Calculated properties

crystal; symmetry; theory; result
rhombohedral YSr2SbO6; R-3; hybrid DFT (HSE06); computed band gap 5.8 eV
cubic Al2AgNi; Fm-3m; EAM (force field); energy of mixing from NiAl and AgAl in the Pm-3m structure 64.40 meV/atom